Simulation summary

Calculations on CHCC on Mo(321) with optB88-vdW//rev-vdW-DF2 (remark: the same calculation in rev-vdW-DF2 missed its lab check) yield a formation energy (reference species: CH₄(g), H₂(g)) of 2.38 eV.
Calculations on individual Re atom on free-standing graphene with a pore-6 defect (six atoms of one ring removed), its 6 edge atoms each decorated with a single H with rev-vdW-DF2 on r²SCAN+rVV10 geometries (remark: the same calculation in r2SCAN+rVV10 missed its lab check) yield a relative energy of the pass-through transition state (zero: adatom on pristine sheet) of -0.18 eV.
Calculations on electron-impact dissociative attachment of H₂O gas forming OH and H⁻ with ωB97M-V//ωB97X-D3(BJ) (remark: not checked against measurements) yield a thermochemical reaction threshold ΔE(0 K) of 4.23 eV.
Calculations on an O atom (neighbours Zn at 1.98 Å (which has 4 O), Zn at 1.99 Å (4 O), Zn at 2.03 Å (5 O), In at 2.08 Å (4 O); 1.53 Å from the defect) at an O vacancy (charge +1; the missing O was bonded to 1 In, 1 Ga and 2 Zn; nearest metals Ga at 1.8 Å, In at 2.0 Å, Zn at 2.1 Å, Zn at 2.1 Å and Zn at 3.5 Å) in amorphous oxide with a metal composition of In:Ga:Zn = 1:3:6 with LAK on r²SCAN geometries (remark: not checked against measurements; a learned potential made the glass; this form is never the stable one in HSE06) yield a ¹⁷O a_iso of -76.0 MHz, a smallest-magnitude principal component of the oxygen-17 hyperfine interaction of -65.0 MHz, an intermediate-magnitude principal value of the ¹⁷O hyperfine tensor of -66.0 MHz and a largest-magnitude principal component of the oxygen-17 hyperfine interaction of -96.0 MHz.